Simulation summary

| Crystal | Symmetry | Case | Theory | Remark | Result |
|---|---|---|---|---|---|
| PtZrS$_2$Se$_2$ | - | freestanding sheet, both in-plane lattice constants changed by +0.75% | DFT (r2SCAN) | doubtful | E$_{vac}$ − E$_{VBM}$ 5.83 eV |
| Sn$_2$Mn$_3$V$_3$ | P$\bar{6}$m2 | +1.6% equibiaxial strain in (0001) | DFT-PBEsol | - | relative change in the (0001) interplanar spacing -1.823 % |
| ordered Zr$_{0.25}$Hf$_{0.75}$O$_2$ | C222 | - | DFT (r2SCAN) | - | computed minimum direct band gap 4.827 eV |
| Ni$_3$Co$_3$FeMn | P4mm | - | PET-OMat-S (machine-learned potential) | - | B$_0$ 168 GPa |